DFT results

DFT-r2SCAN gives a Ga atom (with a share of the trapped electrons; neighbours O at 1.89, 1.91 and 1.94 Å; nearest metal Zn at 2.55 Å; 1.39 Å from the defect) at an O vacancy (charge 0; the missing O was bonded to 2 In, 1 Ga and 1 Zn; nearest metals Ga at 1.4 Å, Zn at 1.6 Å, In at 2.5 Å, In at 2.9 Å and Ga at 3.1 Å) in amorphous InGaZnO4 of low density (5.53 g/cm³) (remark: a learned potential made the glass) an increase in s-electron count within the atomic sphere relative to the same atom without the defect of 0.10.